Simulation summary

Nb(NtBu)(NEt2)3 adsorbed on α-cristobalite SiO2(101) with 4.9 single silanols per nm², molecular adsorption, coverage 0.61 nm⁻² / rev-vdW-DF2//r2SCAN+rVV10 (remark: the same calculation in r2SCAN+rVV10 missed its lab check; at best metastable, as a reacted form is lower in r2SCAN+rVV10) / adsorption energy (negative if bound) -1.03 eV
atomic H adsorbed on bare monoclinic HfO2(-111), surface concentration 0.76E14 cm-2 / r2SCAN+rVV10 (remark: not checked against measurements) / adsorption energy (negative if bound) -1.28 eV / adsorption energy (against half a free H2 molecule) 1.06 eV
WCp2H2 adsorbed on hydroxylated α-Al2O3(0001), with 15.3 bridging OH per nm², coverage 0.73 per nm², intact / ωB97M-V//r2SCAN+rVV10 (remark: not checked against measurements) / adsorption energy (negative if bound) -1.01 eV
AlMe3 adsorbed on Si(111), with one H on each top Si atom, coverage 0.87 per nm², intact / HSE06-D3//r2SCAN+rVV10 (remark: not checked against measurements; counts from the monomer, though the vapour can be largely dimers) / adsorption energy (negative if bound) -0.55 eV
Mo(110) with adsorbed CH3CCC(CH3)O / optB88-vdW//rev-vdW-DF2 (remark: the same calculation in rev-vdW-DF2 missed its lab check) / adsorption energy (negative if bound) -4.81 eV / formation energy (against CH4(g), H2O(g) and H2(g)) 2.53 eV